Calculated properties

| Compound | Symmetry | Case | Method | Result | lab value |
|---|---|---|---|---|---|
| monoclinic Ni₂Pt₂SiGe₃ | No. 6 | -1.5% biaxial strain in the (001) plane | GGA-PBEsol | density of states within about 0.2 eV of the Fermi level 0.357 states/eV per atom; energy relative to the unstrained cell 5.136 meV/atom; mean in-plane stress, positive in tension -3.768 GPa | - |
| tetragonal Li₆SiWTe₈ | No. 111 | -0.8% biaxial strain in the (001) plane | r²SCAN+rVV10 | energy relative to the unstrained cell 0.267 meV/atom; mean in-plane stress, positive in tension -0.164 GPa | - |
| cubic perovskite KNiF3 | Pm-3m | - | GGA-PBEsol | largest spin moment on one atom 1.556 μB | ordered moment 1.9 μB (perovskite, for Ni, neutron diffraction) |
| Sb₂Te₃ | - | isolated sheet, +3% biaxial strain in its plane | GGA-PBE | calculated band gap 0.45 eV | - |
| In2GaAlO6 | P-6m2 | +1% biaxial strain in the (0001) plane | GGA-PBE | lattice constant a 3.360 Å; lattice constant c 12.00 Å; density 5.976 g/cm³; mean distance to the nearest neighbour 1.986 Å; shortest distance from Ga to its first shell of neighbours 1.940 Å; longest distance from Ga to its first shell of neighbours 1.989 Å | - |
| CuAlI3Br | Cm | at 1.5 GPa | LDA | hole mass (harmonic mean over directions) 0.714 m_e | - |
| Ta3W4Ag | Pm | +0.5% uniaxial strain along [010] | GGA-PBE | density of states within about 0.2 eV of the Fermi level 0.713 states/eV per atom; energy relative to the unstrained cell 0.242 meV/atom; uniaxial stress, positive in tension 1.065 GPa | - |
| 2H-NbS₂ | No. 194 | at 4 GPa | GFN1-xTB (tight binding) | volume 15.3 Å³/atom | - |